Relaxed structures from a DFT study of a neutral Pb atom on Si's site in clean Si(001)-2×1, with its top layer of P

They can include metastable forms and reference structures, such as a clean host or a free molecule. Learned potentials proposed many of the starting structures, and made any amorphous part.

A slab (H32P16PbSi207), relaxed in r2SCAN+rVV10 with the first 64 atoms held:
256
Lattice="15.3748 0 0 0 15.3748 0 0 0 32.5" pbc="T T F"
H 1.133 1.922 6
H 2.711 1.922 6
H 4.977 1.922 6
H 6.554 1.922 6
H 8.82 1.922 6
H 10.398 1.922 6
H 12.664 1.922 6
H 14.242 1.922 6
H 1.133 5.766 6
H 2.711 5.766 6
H 4.977 5.766 6
H 6.554 5.766 6
H 8.82 5.766 6
H 10.398 5.766 6
H 12.664 5.766 6
H 14.242 5.766 6
H 1.133 9.609 6
H 2.711 9.609 6
H 4.977 9.609 6
H 6.554 9.609 6
H 8.82 9.609 6
H 10.398 9.609 6
H 12.664 9.609 6
H 14.242 9.609 6
H 1.133 13.453 6
H 2.711 13.453 6
H 4.977 13.453 6
H 6.554 13.453 6
H 8.82 13.453 6
H 10.398 13.453 6
H 12.664 13.453 6
H 14.242 13.453 6
Si 0 1.922 6.968
Si 3.844 1.922 6.968
Si 7.687 1.922 6.968
Si 11.531 1.922 6.968
Si 0 5.766 6.968
Si 3.844 5.766 6.968
Si 7.687 5.766 6.968
Si 11.531 5.766 6.968
Si 0 9.609 6.968
Si 3.844 9.609 6.968
Si 7.687 9.609 6.968
Si 11.531 9.609 6.968
Si 0 13.453 6.968
Si 3.844 13.453 6.968
Si 7.687 13.453 6.968
Si 11.531 13.453 6.968
Si 0 0 8.327
Si 3.844 0 8.327
Si 7.687 0 8.327
Si 11.531 0 8.327
Si 0 3.844 8.327
Si 3.844 3.844 8.327
Si 7.687 3.844 8.327
Si 11.531 3.844 8.327
Si 0 7.687 8.327
Si 3.844 7.687 8.327
Si 7.687 7.687 8.327
Si 11.531 7.687 8.327
Si 0 11.531 8.327
Si 3.844 11.531 8.327
Si 7.687 11.531 8.327
Si 11.531 11.531 8.327
Si 1.922 0 9.679
Si 5.766 0 9.689
Si 9.609 0 9.679
Si 13.452 0.001 9.689
Si 1.922 3.844 9.679
Si 5.766 3.844 9.689
Si 9.609 3.844 9.679
Si 13.453 3.844 9.69
Si 1.922 7.687 9.679
Si 5.766 7.687 9.689
Si 9.609 7.687 9.679
Si 13.453 7.687 9.69
Si 1.922 11.531 9.679
Si 5.766 11.531 9.689
Si 9.609 11.531 9.679
Si 13.452 11.531 9.689
Si 1.923 1.922 11.034
Si 9.609 1.922 11.033
Si 1.923 5.766 11.033
Si 9.609 5.766 11.033
Si 1.923 9.609 11.034
Si 9.609 9.609 11.033
Si 1.924 13.453 11.032
Si 9.608 13.453 11.032
Si 5.766 1.922 11.052
Si 13.452 1.922 11.053
Si 5.766 5.766 11.052
Si 13.452 5.766 11.052
Si 5.766 9.609 11.052
Si 13.452 9.609 11.053
Si 5.766 13.453 11.052
Si 13.45 13.453 11.051
Si 0.012 1.923 12.401
Si 3.834 1.923 12.402
Si 7.699 1.923 12.403
Si 11.519 1.922 12.402
Si 0.012 5.766 12.399
Si 3.833 5.766 12.401
Si 7.699 5.766 12.402
Si 11.519 5.766 12.402
Si 0.012 9.608 12.401
Si 3.834 9.609 12.402
Si 7.699 9.608 12.403
Si 11.519 9.609 12.402
Si 0.01 13.453 12.395
Si 3.835 13.453 12.402
Si 7.698 13.453 12.401
Si 11.517 13.453 12.401
Si 3.83 0.001 13.761
Si 7.705 0 13.761
Si 11.511 0 13.76
Si 0.017 3.846 13.76
Si 3.828 3.845 13.762
Si 7.705 3.845 13.762
Si 11.512 3.845 13.762
Si 0.017 7.686 13.76
Si 3.828 7.687 13.762
Si 7.705 7.686 13.762
Si 11.512 7.687 13.762
Si 0.017 11.534 13.755
Si 3.83 11.531 13.761
Si 7.705 11.531 13.76
Si 11.511 11.531 13.76
Si 0.017 15.372 13.755
Si 5.769 0.001 15.087
Si 5.767 3.845 15.086
Si 13.452 3.846 15.082
Si 5.767 7.686 15.086
Si 13.452 7.685 15.082
Si 1.922 11.535 15.149
Si 5.769 11.53 15.086
Si 13.453 11.533 15.077
Si 1.922 15.371 15.149
Si 13.453 15.373 15.077
Si 9.607 0.001 15.158
Si 1.922 3.845 15.155
Si 9.608 3.845 15.16
Si 1.922 7.686 15.155
Si 9.608 7.686 15.16
Si 9.607 11.53 15.158
Si 5.768 1.924 16.431
Si 13.452 1.92 16.418
Si 5.768 5.766 16.434
Si 13.448 5.766 16.431
Si 5.768 9.607 16.431
Si 13.452 9.611 16.418
Si 5.77 13.453 16.431
Si 13.455 13.453 16.422
Si 1.917 1.917 16.52
Si 9.606 1.923 16.534
Si 1.922 5.766 16.532
Si 9.608 5.766 16.537
Si 1.917 9.614 16.52
Si 9.606 9.608 16.534
Si 1.93 13.453 16.528
Si 9.608 13.453 16.532
Si 3.89 1.911 17.826
Si 7.632 1.929 17.85
Si 11.589 1.921 17.83
Si 15.317 1.919 17.829
Si 3.899 5.765 17.842
Si 7.633 5.766 17.849
Si 11.582 5.766 17.848
Si 15.318 5.766 17.837
Si 3.89 9.62 17.825
Si 7.632 9.603 17.85
Si 11.589 9.61 17.83
Si 15.317 9.612 17.829
Si 3.906 13.453 17.843
Si 7.635 13.453 17.845
Si 11.588 13.453 17.832
Si 15.327 13.453 17.827
Si 3.932 0.002 19.202
Si 7.613 0.003 19.204
Si 11.615 0.001 19.188
Si 3.906 3.827 19.183
Si 11.605 3.835 19.199
Si 15.285 3.838 19.19
Si 7.607 3.851 19.219
Si 3.907 7.704 19.183
Si 7.607 7.68 19.219
Si 11.605 7.696 19.199
Si 15.285 7.693 19.19
Si 3.931 11.529 19.202
Si 7.613 11.528 19.204
Si 11.615 11.53 19.189
Si 15.304 11.534 19.187
Si 15.305 15.372 19.187
Si 1.927 -0.001 20.391
Si 9.62 0.006 20.391
Si 1.908 3.835 20.386
Si 9.614 3.836 20.416
Si 1.909 7.696 20.386
Si 9.614 7.695 20.415
Si 1.927 11.532 20.391
Si 9.619 11.525 20.391
Si 5.774 0.007 20.726
Si 5.738 3.816 20.706
Si 13.448 3.841 20.714
Si 5.738 7.715 20.706
Si 13.448 7.69 20.713
Si 5.774 11.524 20.726
Si 13.463 11.537 20.696
Si 13.463 15.369 20.696
Si 1.928 1.919 21.678
Si 9.625 1.913 21.702
Si 1.844 5.766 21.655
Si 9.706 5.766 21.677
Si 1.928 9.612 21.678
Si 9.625 9.618 21.702
Si 1.932 13.453 21.678
Si 9.628 13.453 21.665
Si 5.527 5.766 22.041
Si 13.469 1.907 22.116
Si 13.444 5.766 22.136
Si 13.469 9.624 22.117
Si 5.779 13.453 22.136
Si 13.466 13.453 22.12
Si 5.792 1.919 22.172
Si 5.792 9.612 22.171
Si 0.222 1.913 23.239
Si 3.625 1.922 23.249
Si 11.35 1.891 23.246
Si 0.183 5.766 23.249
Si 3.504 5.765 23.24
Si 0.222 9.618 23.239
Si 3.625 9.61 23.249
Si 11.35 9.64 23.246
Si 0.228 13.453 23.24
Si 3.633 13.453 23.247
Si 7.932 13.454 23.235
Si 11.329 13.453 23.235
Si 7.953 1.865 23.306
Si 11.342 5.766 23.277
Si 7.953 9.666 23.306
Pb 7.781 5.765 23.445
P 3.072 0 24.52
P 0.741 3.837 24.514
P 3.036 3.846 24.519
P 10.867 3.78 24.544
P 0.742 7.694 24.515
P 3.036 7.685 24.518
P 10.866 7.751 24.544
P 0.774 11.534 24.517
P 3.072 11.531 24.521
P 8.484 11.585 24.527
P 10.789 11.555 24.525
P 8.485 15.32 24.529
P 0.774 15.372 24.518
P 10.79 15.351 24.525
P 8.615 3.572 24.772
P 8.614 7.958 24.771

A slab (H32P16PbSi207), relaxed in r2SCAN+rVV10 with the first 64 atoms held:
256
Lattice="15.3748 0 0 0 15.3748 0 0 0 32.5" pbc="T T F"
H 1.133 1.922 6
H 2.711 1.922 6
H 4.977 1.922 6
H 6.554 1.922 6
H 8.82 1.922 6
H 10.398 1.922 6
H 12.664 1.922 6
H 14.242 1.922 6
H 1.133 5.766 6
H 2.711 5.766 6
H 4.977 5.766 6
H 6.554 5.766 6
H 8.82 5.766 6
H 10.398 5.766 6
H 12.664 5.766 6
H 14.242 5.766 6
H 1.133 9.609 6
H 2.711 9.609 6
H 4.977 9.609 6
H 6.554 9.609 6
H 8.82 9.609 6
H 10.398 9.609 6
H 12.664 9.609 6
H 14.242 9.609 6
H 1.133 13.453 6
H 2.711 13.453 6
H 4.977 13.453 6
H 6.554 13.453 6
H 8.82 13.453 6
H 10.398 13.453 6
H 12.664 13.453 6
H 14.242 13.453 6
Si 0 1.922 6.968
Si 3.844 1.922 6.968
Si 7.687 1.922 6.968
Si 11.531 1.922 6.968
Si 0 5.766 6.968
Si 3.844 5.766 6.968
Si 7.687 5.766 6.968
Si 11.531 5.766 6.968
Si 0 9.609 6.968
Si 3.844 9.609 6.968
Si 7.687 9.609 6.968
Si 11.531 9.609 6.968
Si 0 13.453 6.968
Si 3.844 13.453 6.968
Si 7.687 13.453 6.968
Si 11.531 13.453 6.968
Si 0 0 8.327
Si 3.844 0 8.327
Si 7.687 0 8.327
Si 11.531 0 8.327
Si 0 3.844 8.327
Si 3.844 3.844 8.327
Si 7.687 3.844 8.327
Si 11.531 3.844 8.327
Si 0 7.687 8.327
Si 3.844 7.687 8.327
Si 7.687 7.687 8.327
Si 11.531 7.687 8.327
Si 0 11.531 8.327
Si 3.844 11.531 8.327
Si 7.687 11.531 8.327
Si 11.531 11.531 8.327
Si 1.922 0 9.68
Si 5.766 0.001 9.689
Si 9.609 0 9.68
Si 13.453 0.002 9.688
Si 1.922 3.844 9.68
Si 5.766 3.844 9.689
Si 9.609 3.844 9.68
Si 13.453 3.844 9.689
Si 1.922 7.687 9.68
Si 5.766 7.687 9.689
Si 9.609 7.687 9.68
Si 13.453 7.687 9.689
Si 1.922 11.531 9.68
Si 5.766 11.53 9.689
Si 9.609 11.531 9.68
Si 13.453 11.529 9.688
Si 1.922 1.922 11.034
Si 9.609 1.922 11.034
Si 1.922 5.766 11.034
Si 9.609 5.766 11.034
Si 1.922 9.609 11.034
Si 9.609 9.609 11.034
Si 1.922 13.453 11.033
Si 5.766 13.453 11.049
Si 9.609 13.453 11.033
Si 13.453 13.453 11.045
Si 5.766 1.922 11.052
Si 13.453 1.923 11.053
Si 5.766 5.766 11.052
Si 13.453 5.766 11.052
Si 5.766 9.609 11.052
Si 13.453 9.608 11.053
Si 0.011 1.922 12.403
Si 3.833 1.922 12.402
Si 7.698 1.922 12.402
Si 11.52 1.923 12.403
Si 0.011 5.766 12.402
Si 3.833 5.766 12.403
Si 7.698 5.765 12.403
Si 11.52 5.766 12.402
Si 0.011 9.609 12.403
Si 3.833 9.609 12.402
Si 7.698 9.609 12.402
Si 11.52 9.609 12.403
Si 0.007 13.453 12.396
Si 3.834 13.453 12.4
Si 7.697 13.453 12.4
Si 11.524 13.453 12.396
Si 3.829 -0.001 13.76
Si 7.703 -0.001 13.76
Si 0.017 3.845 13.762
Si 3.828 3.844 13.762
Si 7.704 3.844 13.762
Si 11.514 3.845 13.762
Si 0.017 7.686 13.762
Si 3.828 7.687 13.762
Si 7.703 7.687 13.762
Si 11.514 7.686 13.762
Si 0.014 11.534 13.757
Si 3.829 11.532 13.76
Si 7.702 11.532 13.76
Si 11.517 11.534 13.757
Si 0.014 15.372 13.757
Si 11.517 15.372 13.757
Si 5.766 -0.001 15.087
Si 13.453 0.001 15.085
Si 5.766 3.843 15.088
Si 13.453 3.845 15.086
Si 5.765 7.688 15.088
Si 13.453 7.686 15.086
Si 1.919 11.538 15.147
Si 5.766 11.532 15.087
Si 9.612 11.538 15.147
Si 13.453 11.531 15.085
Si 1.919 15.368 15.147
Si 9.612 15.368 15.147
Si 1.923 3.844 15.157
Si 9.608 3.844 15.157
Si 1.923 7.687 15.157
Si 9.608 7.687 15.157
Si 5.766 1.921 16.432
Si 13.453 1.923 16.431
Si 5.766 5.766 16.433
Si 13.453 5.766 16.432
Si 5.766 9.61 16.432
Si 13.453 9.608 16.431
Si 5.766 13.453 16.436
Si 13.453 13.453 16.429
Si 1.916 1.912 16.517
Si 9.615 1.912 16.517
Si 1.926 5.766 16.535
Si 9.605 5.766 16.535
Si 1.916 9.619 16.517
Si 9.615 9.619 16.517
Si 1.926 13.453 16.529
Si 9.605 13.453 16.529
Si 3.883 1.909 17.826
Si 7.648 1.909 17.826
Si 11.581 1.922 17.837
Si 15.325 1.922 17.837
Si 3.902 5.765 17.848
Si 7.63 5.766 17.848
Si 11.582 5.765 17.84
Si 15.324 5.766 17.84
Si 3.883 9.622 17.826
Si 7.648 9.622 17.826
Si 11.581 9.609 17.837
Si 15.325 9.609 17.836
Si 3.898 13.453 17.848
Si 7.633 13.453 17.848
Si 11.58 13.453 17.834
Si 15.325 13.453 17.834
Si 3.923 0.001 19.209
Si 7.608 0.001 19.209
Si 11.604 -0.001 19.194
Si 15.302 -0.001 19.194
Si 3.904 3.823 19.185
Si 7.627 3.823 19.185
Si 11.601 3.843 19.199
Si 15.305 3.843 19.199
Si 3.904 7.709 19.185
Si 7.627 7.709 19.185
Si 11.601 7.688 19.199
Si 15.305 7.688 19.199
Si 3.923 11.53 19.209
Si 7.608 11.53 19.209
Si 11.604 11.532 19.194
Si 15.302 11.532 19.194
Si 1.921 0.003 20.404
Si 9.61 0.003 20.404
Si 1.921 3.847 20.417
Si 9.61 3.847 20.417
Si 1.921 7.684 20.417
Si 9.61 7.684 20.417
Si 1.921 11.528 20.404
Si 9.61 11.528 20.404
Si 5.766 3.703 20.639
Si 5.765 7.828 20.639
Si 13.453 3.837 20.699
Si 13.453 7.694 20.699
Si 5.766 11.546 20.735
Si 13.453 11.538 20.697
Si 5.765 15.36 20.735
Si 13.453 15.368 20.697
Si 1.914 1.923 21.696
Si 9.618 1.923 21.696
Si 1.881 5.766 21.716
Si 9.65 5.765 21.716
Si 1.913 9.608 21.696
Si 9.617 9.608 21.696
Si 1.921 13.453 21.685
Si 9.61 13.453 21.685
Si 13.453 1.909 22.111
Si 13.453 5.766 22.102
Si 13.453 9.622 22.111
Si 5.766 13.453 22.149
Si 13.453 13.453 22.123
Si 5.766 1.89 22.162
Si 5.765 9.641 22.162
Pb 5.766 5.765 22.279
Si 0.193 1.909 23.244
Si 11.338 1.909 23.244
Si 0.16 5.766 23.247
Si 11.371 5.765 23.247
Si 0.193 9.622 23.244
Si 11.338 9.623 23.244
Si 0.213 13.453 23.244
Si 11.318 13.452 23.244
Si 3.6 1.931 23.277
Si 7.931 1.931 23.277
Si 3.6 9.6 23.277
Si 7.931 9.6 23.277
Si 3.617 13.452 23.257
Si 7.914 13.453 23.257
Si 3.414 5.765 23.439
Si 8.117 5.766 23.439
P 0.652 3.827 24.536
P 10.88 3.826 24.536
P 0.651 7.705 24.536
P 10.88 7.705 24.536
P 0.754 11.536 24.523
P 3.053 11.534 24.532
P 8.479 11.534 24.532
P 10.778 11.536 24.523
P 0.753 15.37 24.523
P 3.052 15.372 24.532
P 8.478 15.372 24.533
P 10.777 15.37 24.523
P 2.938 3.806 24.623
P 8.593 3.806 24.622
P 2.938 7.725 24.622
P 8.593 7.725 24.623

A slab (H32P16PbSi207), relaxed in r2SCAN+rVV10 with the first 64 atoms held:
256
Lattice="15.3748 0 0 0 15.3748 0 0 0 32.5" pbc="T T F"
H 1.133 1.922 6
H 2.711 1.922 6
H 4.977 1.922 6
H 6.554 1.922 6
H 8.82 1.922 6
H 10.398 1.922 6
H 12.664 1.922 6
H 14.242 1.922 6
H 1.133 5.766 6
H 2.711 5.766 6
H 4.977 5.766 6
H 6.554 5.766 6
H 8.82 5.766 6
H 10.398 5.766 6
H 12.664 5.766 6
H 14.242 5.766 6
H 1.133 9.609 6
H 2.711 9.609 6
H 4.977 9.609 6
H 6.554 9.609 6
H 8.82 9.609 6
H 10.398 9.609 6
H 12.664 9.609 6
H 14.242 9.609 6
H 1.133 13.453 6
H 2.711 13.453 6
H 4.977 13.453 6
H 6.554 13.453 6
H 8.82 13.453 6
H 10.398 13.453 6
H 12.664 13.453 6
H 14.242 13.453 6
Si 0 1.922 6.968
Si 3.844 1.922 6.968
Si 7.687 1.922 6.968
Si 11.531 1.922 6.968
Si 0 5.766 6.968
Si 3.844 5.766 6.968
Si 7.687 5.766 6.968
Si 11.531 5.766 6.968
Si 0 9.609 6.968
Si 3.844 9.609 6.968
Si 7.687 9.609 6.968
Si 11.531 9.609 6.968
Si 0 13.453 6.968
Si 3.844 13.453 6.968
Si 7.687 13.453 6.968
Si 11.531 13.453 6.968
Si 0 0 8.327
Si 3.844 0 8.327
Si 7.687 0 8.327
Si 11.531 0 8.327
Si 0 3.844 8.327
Si 3.844 3.844 8.327
Si 7.687 3.844 8.327
Si 11.531 3.844 8.327
Si 0 7.687 8.327
Si 3.844 7.687 8.327
Si 7.687 7.687 8.327
Si 11.531 7.687 8.327
Si 0 11.531 8.327
Si 3.844 11.531 8.327
Si 7.687 11.531 8.327
Si 11.531 11.531 8.327
Si 1.922 0.003 9.677
Si 5.765 0 9.69
Si 9.609 0.001 9.679
Si 13.453 0 9.69
Si 1.922 3.844 9.679
Si 5.765 3.844 9.69
Si 9.609 3.844 9.68
Si 13.453 3.844 9.69
Si 1.922 7.687 9.679
Si 5.765 7.687 9.69
Si 9.609 7.687 9.68
Si 13.453 7.687 9.69
Si 1.922 11.528 9.677
Si 5.765 11.531 9.69
Si 9.609 11.53 9.679
Si 13.453 11.531 9.69
Si 1.922 1.923 11.034
Si 9.609 1.922 11.034
Si 1.922 5.766 11.032
Si 9.609 5.766 11.034
Si 1.922 9.608 11.034
Si 9.609 9.609 11.035
Si 1.922 13.453 11.021
Si 9.609 13.453 11.031
Si 5.765 1.922 11.054
Si 13.454 1.922 11.054
Si 5.765 5.766 11.054
Si 13.453 5.766 11.054
Si 5.765 9.609 11.054
Si 13.454 9.609 11.054
Si 5.765 13.453 11.052
Si 13.454 13.453 11.052
Si 0.012 1.923 12.404
Si 3.831 1.923 12.404
Si 7.698 1.922 12.403
Si 11.52 1.922 12.403
Si 0.013 5.766 12.402
Si 3.831 5.766 12.402
Si 7.699 5.766 12.403
Si 11.52 5.766 12.403
Si 0.012 9.608 12.404
Si 3.831 9.608 12.404
Si 7.698 9.609 12.403
Si 11.52 9.609 12.403
Si 0.018 13.453 12.392
Si 3.825 13.453 12.392
Si 7.699 13.453 12.399
Si 11.519 13.453 12.399
Si 0.019 3.846 13.764
Si 3.825 3.846 13.764
Si 7.704 3.844 13.763
Si 11.514 3.844 13.763
Si 0.019 7.685 13.764
Si 3.825 7.685 13.764
Si 7.704 7.687 13.763
Si 11.514 7.687 13.763
Si 0.025 11.536 13.755
Si 3.819 11.536 13.755
Si 7.705 11.533 13.76
Si 11.514 11.533 13.76
Si 0.025 15.37 13.755
Si 3.819 15.37 13.755
Si 7.704 15.373 13.76
Si 11.514 15.373 13.76
Si 5.764 3.845 15.086
Si 13.454 3.844 15.086
Si 5.764 7.687 15.086
Si 13.454 7.687 15.086
Si 5.757 11.542 15.071
Si 13.461 11.542 15.071
Si 5.757 15.364 15.071
Si 13.461 15.364 15.071
Si 1.922 0 15.161
Si 1.922 3.845 15.163
Si 9.609 3.842 15.158
Si 1.922 7.686 15.163
Si 9.609 7.689 15.158
Si 1.922 11.531 15.161
Si 9.609 11.533 15.157
Si 9.609 15.373 15.157
Si 5.749 1.908 16.408
Si 13.469 1.908 16.408
Si 5.768 5.766 16.436
Si 13.451 5.766 16.436
Si 5.749 9.624 16.408
Si 13.469 9.623 16.408
Si 5.765 13.453 16.431
Si 13.454 13.453 16.431
Si 1.922 1.923 16.539
Si 9.609 1.919 16.531
Si 1.922 5.766 16.542
Si 9.609 5.766 16.532
Si 1.922 9.608 16.539
Si 9.609 9.612 16.531
Si 1.922 13.453 16.536
Si 9.609 13.453 16.535
Si 3.901 1.922 17.844
Si 7.61 1.902 17.812
Si 11.609 1.902 17.812
Si 15.318 1.922 17.844
Si 3.902 5.765 17.849
Si 7.639 5.766 17.846
Si 11.58 5.766 17.846
Si 15.316 5.766 17.849
Si 3.901 9.609 17.844
Si 7.61 9.63 17.812
Si 11.609 9.629 17.812
Si 15.318 9.609 17.844
Si 3.899 13.453 17.844
Si 7.633 13.453 17.844
Si 11.586 13.453 17.844
Si 15.319 13.453 17.844
Si 3.924 0 19.204
Si 7.608 0.001 19.204
Si 11.61 0.001 19.204
Si 15.295 0 19.204
Si 3.93 3.843 19.211
Si 7.578 3.813 19.169
Si 11.64 3.813 19.169
Si 15.288 3.843 19.211
Si 3.93 7.688 19.211
Si 7.578 7.718 19.168
Si 11.64 7.718 19.169
Si 15.289 7.688 19.211
Si 3.923 11.531 19.204
Si 7.608 11.531 19.204
Si 11.61 11.531 19.204
Si 15.295 11.531 19.204
Si 9.61 3.642 20.263
Si 9.609 7.889 20.263
Si 1.922 0 20.4
Si 1.922 3.841 20.398
Si 1.922 7.69 20.398
Si 1.922 11.531 20.4
Si 9.609 11.549 20.407
Si 9.609 15.357 20.407
Si 5.767 0 20.721
Si 13.452 0 20.721
Si 5.774 3.844 20.737
Si 13.444 3.844 20.737
Si 5.774 7.687 20.737
Si 13.445 7.687 20.737
Si 5.766 11.532 20.721
Si 13.452 11.532 20.721
Pb 9.609 5.766 21.64
Si 1.922 1.921 21.686
Si 9.609 1.875 21.716
Si 1.922 5.766 21.677
Si 1.922 9.61 21.686
Si 9.609 9.656 21.716
Si 1.922 13.453 21.685
Si 9.609 13.453 21.69
Si 5.767 1.917 22.149
Si 13.451 1.918 22.149
Si 5.768 9.614 22.149
Si 13.451 9.614 22.149
Si 5.767 13.453 22.141
Si 13.452 13.453 22.141
Si 5.757 5.766 22.176
Si 13.461 5.766 22.176
Si 0.235 5.766 23.248
Si 3.609 5.765 23.248
Si 0.222 1.922 23.254
Si 3.622 1.922 23.254
Si 7.901 1.921 23.283
Si 11.317 1.921 23.283
Si 0.222 9.61 23.254
Si 3.622 9.609 23.254
Si 7.901 9.61 23.283
Si 11.318 9.61 23.283
Si 0.22 13.453 23.252
Si 3.624 13.453 23.252
Si 7.908 13.453 23.258
Si 11.31 13.453 23.258
Si 7.798 5.766 23.444
Si 11.421 5.765 23.444
P 0.772 -0.001 24.527
P 3.071 -0.001 24.527
P 0.774 3.844 24.526
P 3.071 3.844 24.525
P 0.774 7.687 24.525
P 3.069 7.687 24.525
P 0.773 11.532 24.527
P 3.072 11.532 24.526
P 8.459 11.54 24.542
P 10.761 11.54 24.541
P 8.458 15.366 24.541
P 10.759 15.366 24.542
P 8.45 3.804 24.623
P 10.769 3.804 24.622
P 8.449 7.727 24.622
P 10.769 7.727 24.623
